DFT results

Crystal & Symmetry & Case & Theory & Result \\
\hline
La$_{2}$Ir$_{2}$Zn$_{3}$ & No. 12 & 193Ir Mössbauer spectroscopy & r²SCAN & QS(Ir) 6.03 mm/s; main component V$_{zz}$ of the EFG tensor at Ir 36.5 ×10²¹ V/m²; asymmetry parameter η of the Ir EFG tensor 0.66 \\
Sc3AuN & Imma & 197Au Mössbauer spectrum & r²SCAN & QS(Au) -1.23 mm/s; main component V$_{zz}$ of the EFG tensor at Au -11.6 ×10²¹ V/m²; asymmetry parameter η of the Au EFG tensor 0.06 \\